Simulation summary

Within r²SCAN, V3MnFe2 [P4/mmm] (remark: metallic, and in good metals electrons carry most of the heat) is found to have a B/G of 1.19, a longitudinal sound velocity of 6.01 km/s, a speed of sound (transverse waves) of 3.78 km/s, a mean acoustic wave velocity of 4.17 km/s, a Debye temperature (Θ_D) of 526 K and a minimum lattice contribution to the thermal conductivity of 1.4 W m⁻¹ K⁻¹.